Computed values

According to HSE12, a Cu_Al^0 center (next to 6 Al, 3 Co and 3 Cu) in CoCuAl4 (space group P3m1) (calculated in a cell of 24 atoms) (remark: doubtful) has a total spin moment m_s of the cell of 6.951 μ_B. At the r2SCAN level, Fe substituting for Mg in MgCu2SiSe4 (space group Pmn21) (1 in 8) shows a total spin moment m_s of the cell of 4 μ_B and a maximum local spin moment of 3.372 μ_B. According to N12, a neutral S vacancy in Zr3SSe5 (space group P3m1) (36-atom cell) (remark: doubtful: the moment doesn't fit the electron count, so bands are partly filled on this k-mesh) has a total spin moment m_s of the cell of 0.556 μ_B and a maximum local spin moment of 0.057 μ_B. According to r2SCAN+rVV10, Ba substituting for Lu (site 2 of 3) in YLuO3 (space group Cm) (1 in 6) has a total spin moment m_s of the cell of 1 μ_B and a maximum local spin moment of 0.497 μ_B. At the r2SCAN level, a Ni_Mn center in A-site-ordered perovskite YMn3Al4O12 (substituted fraction x = 1/6) (remark: not the ground state) shows a total spin moment m_s of the cell of 21 μ_B and a maximum local spin moment of 3.766 μ_B. According to SOGGA, a V_Zn^0 center (site 2 of 2) in HZn2BO4 (space group P21) (calculated in a cell of 32 atoms) has a total spin moment m_s of the cell of 2 μ_B and a maximum local spin moment of 0.315 μ_B. At the r2SCAN level, Sr4Sn2PO7 (space group Cmm2) (dopants on mutually distant sites) shows a total spin moment m_s of the cell of 2 μ_B, a maximum local spin moment of 0.480 μ_B and a pair interaction energy E_int (negative values indicate attraction) of -0.975 eV. At the AM05 level, N substituting for O in tetragonal YOCl (space group P4/nmm) (1 in 8) shows a total spin moment m_s of the cell of 0.998 μ_B and a maximum local spin moment of 0.488 μ_B. At the optPBE-vdW level, a Zn_i^0 center in Hg2Zn3S3Se2 (space group R3m) (calculated in a cell of 40 atoms) (remark: doubtful) shows a total spin moment m_s of the cell of 0.125 μ_B and a maximum local spin moment of 0.022 μ_B. At the LDA+U level, Bi substituting for Zn (site 2 of 3) in Zn3Mo2O9 (space group P21/m) (1 in 6) shows a total spin moment m_s of the cell of 0.999 μ_B. At the LDA level, a C_N center (next to 2 Ge and 2 Si) in SnGe2Si3N8 (space group Imm2) (substituted fraction x = 1/16) (remark: doubtful) shows a total spin moment m_s of the cell of 0.291 μ_B and a maximum local spin moment of 0.064 μ_B. According to BLYP, an Y_Ca center in calcium dioxide (space group C2/c) (Y doping level: 12.5%) has a total spin moment m_s of the cell of 1 μ_B and a maximum local spin moment of 0.235 μ_B. At the r2SCAN level, a neutral F vacancy in Fr2LiAlF6 (space group P-3m1) (30-atom cell) shows a total spin moment m_s of the cell of 1 μ_B and a maximum local spin moment of 0.057 μ_B. At the PBEsol level, N substituting for O in GdNiO3 (space group R-3c) (16.7% N) (remark: doubtful) shows a total spin moment m_s of the cell of 13.39 μ_B. According to r2SCAN, a K_Ba center (12-fold site) in Ba2Ta2O7 (space group Cmcm) (substituted fraction x = 1/8) has a total spin moment m_s of the cell of 0.968 μ_B and a maximum local spin moment of 0.063 μ_B. At the PBEsol level, a neutral Mg vacancy (site 1 of 3) in Mg3GaAlN4 (space group Cc) (36-atom cell) (remark: doubtful: the moment doesn't fit the electron count, so bands are partly filled on this k-mesh) shows a total spin moment m_s of the cell of 0.740 μ_B and a maximum local spin moment of 0.095 μ_B.